Calculations on a nitrogen–hydrogen defect pair (N_{O}–Hᵢ) in α-quartz silicon(IV) oxide (charge +1, spin 1/2, about C1 symmetry, nucleus: O with 2 Si at 1.58 to 1.63 Å, 2.7 Å from the atom with the most spin) with r2SCAN on HSE06 geometries (remark: in a test radical the isotropic part was over 25% off the all-electron value) yield an isotropic hyperfine interaction with the oxygen-17 nucleus of -3.37 MHz and an anisotropic ¹⁷O hyperfine coupling constant b (A∥ = a + 2b) of -7.78 MHz.